First-principles data

Task: estimate the r²SCAN+rVV10 result for the reaction Hf(NMe2)4 → Hf(NMe2)3* + NMe2* (Hf(NMe2)4 = tetrakis(dimethylamido)hafnium) at a full inhibitor layer of acetylacetone (enol) (bound by Hacac + OH* → C5H7O2* + H2O; 2.8 per nm²) on OH-covered Cu2O(100) (5.6 bridging OH per nm²), a model for native Cu oxide (1.43 nm² surface unit cell) (remark: not checked against measurements; a higher saddle may lie on the way; an unconfirmed saddle).
Answer: ETS − E(separated reactants) 2.20 eV and Ea from the adsorbed state 2.82 eV

Task: estimate the optB88-vdW//r²SCAN+rVV10 result for the reaction [C4H9S]* + HfI4 → I* + [C4H9S]HfI3 at a full inhibitor layer of butanethiol (bound by BuSH → C4H9S* + ½ H2; 5.7 per nm²) on bare Ru(0001) surface (1.57 nm² surface unit cell) (remark: not checked against measurements; the separated products may be too high).
Answer: energy of the separated products relative to the separated reactants 0.35 eV

Q: What does r²SCAN+rVV10//rev-vdW-DF2 give for the reaction Co(CO)4* → Co(CO)3* + CO* on Al/Co-terminated CoAl(110) (remark: this method puts whole depositions too far uphill; the slab's lower magnetic state isn't used)?
A: The reaction energy relative to isolated adsorbed species, without coadsorbate interactions is -0.96 eV.

Task: estimate the B2GP-PLYP-D3(BJ)//ωB97X-D3(BJ) result for the gas-phase dissociation ZrCpBr → ZrBr + Cp (remark: not checked against measurements; a ground state's spin is unsure).
Answer: BDE at 0 K 5.22 eV

Q: What does LC-ωPBE-D3(BJ)/SMD//B3LYP-D4 give for hydrolytic cleavage of the silicon–oxygen bond of the SiO2 model compound Si(OSiH3)2F-OSiH3 by H2O in an aqueous medium (pure water, 3 explicit water molecules added, via the associative pathway) (remark: this method missed its lab check)?
A: The reactant-complex free energy at 25 °C, referenced to the free reactants is 21.7 kJ/mol, the relative Gibbs energy of TS1 (Si-O formation, 25 °C, separated reactants taken as zero) is 48.7 kJ/mol, the ΔG(INT1, adduct) at 25 °C relative to separated reactants is 39.0 kJ/mol, the G_rel of the 2nd TS (2 H transfers, T = 25 °C, zero at isolated reactants) is 61.6 kJ/mol, the G_rel of intermediate 2 (adduct, 25 °C, reference: reactants at infinite separation) is 59.6 kJ/mol and the ΔG(INT3, adduct) vs. separated reactants at 25 °C is 49.6 kJ/mol.

Task: estimate the PBEsol on rescaled r²SCAN geometries result for a free-standing 0.43 nm thick (112) film of TaP [I41md] (4 atomic layers, unlike faces with the top one Ta-terminated).
Answer: N(EF) 0.0916 states/(eV atom)

Task: estimate the r²SCAN+rVV10 result for acetic acid adsorbed on fluorinated wurtzite ZnO(10-10), with 11.9 F per nm² (molecularly adsorbed at 0.75 per nm²) (remark: not checked against measurements; the surface is metastable, as it has a lower form).
Answer: adsorption energy (negative if bound) -1.43 eV

Q: What does DFT-r2SCAN give for w-InN with a 180° domain wall on (21-30) (an IDB* broken by a kink at every 2.5 cells, which steps forward by shifting these kinks along, with both directions across the polar axis strained by +2%) (remark: not checked against measurements; one structure has almost no gap)?
A: The EDW is 209.4 mJ/m² and the domain-wall migration barrier per unit area is 106.0 mJ/m².

Q: What does r²SCAN ΔSCF give for a Zn atom (neighbours O at 1.96, 2.03, 2.03 and 2.04 Å; nearest metal Zn at 3.12 Å) in amorphous In-Ga-Zn oxide (In:Ga:Zn = 3:1:1) (defect-free, quenched sample 4) (remark: not checked against measurements; a learned potential made the glass)?
A: The Zn 2p core-level shift (CLS) from the mean Zn binding energy in the pristine film is 0.10 eV.

Task: estimate the DFT-PBEsol result for cleavage through a sheet of Ag on Co sites in the (0001) plane of Co [P63/mmc] (4.78 Ag per nm² or 1 per 4 primitive cells of the plane, neutral cell, cut between atomic planes 1.98 Å apart, with Ag on the relaxed surface after cleaving).
Answer: partial charge on silver from Bader analysis -0.22 e, shortest Ag-Co interatomic distance 2.538 Å, Ag height above the topmost host atom 0.64 Å and local magnetic moment on Ag 0.06 μB

Q: What does HISS give for N replacing one Si atom near the interface of the Al2O3/Si(001) stack after H addition (3.5 Å deep in Si, interface 1, top Al2O3/Si(001) interface) (remark: one site in one model; the passivant doesn't stay bonded at the defect; not checked against measurements)?
A: The energy change on passivation, with atoms exchanged with H2 molecules and the Fermi level at the centre of the silicon band gap (negative if energy is released) is -0.84 eV.

Task: estimate the HISS + transition-state theory with r²SCAN prefactors result for interstitial H in amorphous In-Ga-Zn oxide (In:Ga:Zn = 1:1:4) (remark: a learned potential made the glass; the activation energy is too high, to judge by measurements).
Answer: standard deviation across samples of the Arrhenius activation energy of defect diffusion, charge state +1, 100 to 400 °C 0.12 eV

Q: What does scalar-relativistic r²SCAN give for an isolated neutral N–Pb atom pair (lowest electronic state obtained, classical binary collision, repulsive part of the potential only, energy in the centre-of-mass frame) (remark: not checked against measurements)?
A: The σMT(E = 100 eV) is 3.19 Å², the σMT(E = 300 eV) is 1.90 Å², the σMT(E = 1000 eV) is 0.960 Å² and the σMT(E = 3000 eV) is 0.454 Å².

Q: What does r²SCAN+rVV10 give for the etch step (*O)2SiF2 + HF(g) + HF(g) → (*O)SiF3 + *OH + HF(g) (HF breaking the Si-O back bond, with a second HF as the proton's relay; once the site has reacted with 1 HF) on amorphous SiO2 with a surface OH concentration of 4.1 × 10¹⁴ cm⁻² (1.45 nm² cell, Si site starting with 1.57 and 1.58 Å bonds to F and 1.59 and 1.61 Å bonds to O) (remark: one patch of a glass that a learned potential made; one site of one small amorphous model; the surface is metastable, as it has a lower form)?
A: The Bader atomic charge of the reacting silicon atom in the transition-state structure is 3.38 e and the Bader atomic charge of the reacting oxygen atom in the transition-state structure is -1.60 e.

Task: estimate the optB88-vdW//rev-vdW-DF2 result for (CH3)3CNH2 adsorbed on W(110) (remark: the same calculation in rev-vdW-DF2 missed its lab check on binding energies).
Answer: harmonic-oscillator adsorption free energy at 10 Pa, 200 °C -0.17 eV, harmonic-oscillator adsorption free energy at 10 Pa, 300 °C 0.09 eV and harmonic-oscillator adsorption free energy at 10 Pa, 400 °C 0.35 eV

Task: estimate the DFT-r2SCAN result for F interstitial in amorphous Ga2O3 (charge state -1, fluoride ion, F–Ga bond lengths 1.97, 2.26 and 2.32 Å) (remark: a learned potential made the glass).
Answer: highest local vibrational mode frequency of the defect (harmonic, frozen host) 394 cm-1 and Bader charge of that F -0.81 e

Q: What does RPBE on rescaled r²SCAN geometries give for S_{i} in Mo (molybdenum) [#229] (ground-state site, S–Mo coordination number 6, sulfur uptake from H2S with H2 evolution) (remark: not checked against measurements)?
A: The E_sol (no ZPE) is 4.18 eV and the solution energy including r2SCAN zero-point energy is 4.13 eV.

Task: estimate the RPBE//rev-vdW-DF2 result for the reaction CH3NCH2* → CH2NCH2* + H* on Ni-terminated δ-Ni2Si(100) (axes b < a < c).
Answer: activation energy (Ea) relative to the adsorbed reactant state 0.94 eV and ETS relative to the gas-phase reactant 0.12 eV

Q: What does DD-RSH-CAM give for P_{O} in WO3 (tungsten(VI) oxide) [#14] (4e Wyckoff site, 2 W neighbours, mean distance 1.97 Å) (remark: this charge state isn't settled)?
A: The minimum P–O interatomic distance in charge state +3 is 1.63 Å, the off-center distance of the P dopant, charge state +3 is 1.66 Å, the minimum P–O interatomic distance in charge state +2 is 1.63 Å and the off-center distance of the P dopant, charge state +2 is 1.69 Å.

Task: estimate the transition-state theory on ωB97M-V//r²SCAN+rVV10 result for the reaction RuCp2 → Ru(C5H5)* + C5H5* (RuCp2 = bis(cyclopentadienyl)ruthenium) on a-Ta2O5 with an OH site density of 4.7 sites/nm² (at a gas pressure of 10 Pa, in a 1.27 nm² simulation cell) (remark: r2SCAN+rVV10 missed its lab check on sticking probabilities; one patch of a glass that a learned potential made; the saddle may be that of another motion; the slab has a lower form; with estimated vibrations).
Answer: common logarithm of the forward reaction rate coefficient (per second, from the adsorbed state) at 250 °C -14.0

Task: estimate the scalar-relativistic MP2 result for an isolated neutral Ca–Lu atom pair (lowest-energy electronic solution found, vs. two non-interacting atoms) (remark: not checked against measurements).
Answer: interatomic potential at 0.45 Å 2596.7 eV, interatomic potential at 0.5 Å 1846.9 eV, interatomic potential at 0.6 Å 1005.1 eV, interatomic potential at 0.7 Å 587.1 eV, interatomic potential at 0.8 Å 351.6 eV and interatomic potential at 0.9 Å 214.5 eV

Q: What does r²SCAN + a Boltzmann size-effect model give for NiCuSb2 [#164] ((10-10) single crystal, transport along [-12-10], fully diffuse surface scattering (p = 0)) (remark: not checked against measurements; its bulk resistivity comes from a calculation that missed its lab check)?
A: The resistivity at 295 K for a film thickness of 5 nm is 16.9 uOhm cm, the resistivity at 295 K for a film thickness of 10 nm is 12.7 uOhm cm and the resistivity at 295 K for a film thickness of 20 nm is 10.4 uOhm cm.

Q: What does HISS give for O-deficient site (V_O) with 2 H added, close to the a-HfO2/a-InGaZnO4 interface (in the amorphous InGaZnO4, 0.8 Å away from interface 1) (remark: one site in one model; a nearby site is lower; a lower state of another sort isn't counted; includes a wider rearrangement of the stack; a lower structure may be missing; not checked against measurements)?
A: The binding energy of 2 H relative to free atoms (positive = bound), in charge state +2 before and after is 4.95 eV and the −ΔE for the capture of 2 free H atoms, EF at the CBM of a-InGaZnO4 is 4.95 eV.

Q: What does r²SCAN molecular dynamics give for one impact of a neutral 5 eV Cl atom on bare silicon (100) with p(2×2) dimer buckling (perpendicular impact on a slab at 0 K, lateral offsets of 1.79 Å from an uppermost Si and 0.84 Å from Si lying 1.4 Å below the top, depth positive below the highest host atom) (remark: one trajectory, not a mean)?
A: The ΔE_pot(t = 1.3 fs) is -0.77 eV, the ΔE_pot(t = 12.4 fs) is -1.28 eV, the ΔE_pot(t = 22.9 fs) is -2.11 eV, the ΔE_pot(t = 32.8 fs) is -2.77 eV, the ΔE_pot(t = 43.2 fs) is -0.40 eV and the ΔE_pot(t = 45 fs) is -0.25 eV.

Task: estimate the TASK on r²SCAN geometries result for 4H-SiC (P63mc) with P on 0.781% of the C sites (3.8×10²⁰ cm⁻³) (periodic array of neutral dopants, site beside 4 Si (quasi-cubic), at the undoped r2SCAN lattice, site symmetry 3m, no spin-orbit coupling) (remark: not checked against measurements; another form is close in energy, and other methods may prefer it).
Answer: E(lowest split CBM level, doped) − E_CBM(undoped) -0.107 eV, unfolding weight of the lowest-energy CBM sublevel 26 %, doping-induced shift of the second-lowest level of the split conduction band edge -0.028 eV and spectral weight of the second-lowest level formed by splitting of the conduction band edge Ec 66 %

Task: estimate the rev-vdW-DF2 result for SiI2 adsorbate on NbSi2(10-12), Si-terminated (remark: the surface itself rearranges; some starts fell apart, so it may be short-lived).
Answer: change in zero-point vibrational energy (ZPVE) upon adsorption 0.02 eV, net charge of the adsorbed species by Bader analysis -0.41 e, ΔΦ upon adsorption (1 adsorbate per 1.53 nm²) 0.03 eV and highest harmonic vibrational frequency of the adsorbate 312 cm-1

Task: estimate the DFT-HSE06 result for Mo_{Al} in wurtzite aluminum nitride (net charge +3 e) (remark: from a small supercell, whose images affect the defect strongly).
Answer: Mo-N bond length (3 nearest N atoms) 1.85 Å, stretching force constant between molybdenum and each of its 3 nearest nitrogen atoms 21.7 eV/Å², separation between molybdenum and its 4th closest neighboring nitrogen atom 1.85 Å and k_stretch(Mo–N) for the 4th nearest N 20.4 eV/Å²

Task: estimate the ωB97X-D3(BJ) result for gaseous SiMe2(OEt)2⁺ (doublet, cation of: diethoxydimethylsilane).
Answer: zero-point energy EZP 5.872 eV

Task: estimate the RPBE//rev-vdW-DF2 result for CH3NC(CH3)NCH* dissociation to CH3NC(CH3)NC* + H* at the (111) surface of rhodium (remark: not checked against measurements).
Answer: reaction energy relative to isolated adsorbed species, without coadsorbate interactions -0.38 eV

Task: estimate the ωB97M-V//ωB97X-D3(BJ) result for gaseous SnF4(py) (name: tetrafluoro(pyridine)tin).
Answer: C 2p character of the vertically ionized orbital 97 % and RMS radius of the vertically ionized orbital 1.7 Å

Task: estimate the B2GP-PLYP-D3(BJ)//ωB97X-D3(BJ) result for the gas-phase dissociative ionization e⁻ + CuCp(PH3) → CuCp + PH3⁺ + 2 e⁻ (remark: not checked against measurements).
Answer: 0 K thermochemical limit for the reaction 11.63 eV

Task: estimate the DFT (LDA) result for a 4-layer stack of H-MoTe2 in AbA CaC AbA BcB stacking (atomic planes listed from the bottom, A/B/C for anions and a/b/c for cations) (remark: not checked against measurements).
Answer: interlayer distance between the facing atomic planes of layers 1 and 2 from the bottom 3.336 Å, interlayer distance between the facing atomic planes of layers 2 and 3 from the bottom 3.343 Å and interlayer distance between the facing atomic planes of layers 3 and 4 from the bottom 3.333 Å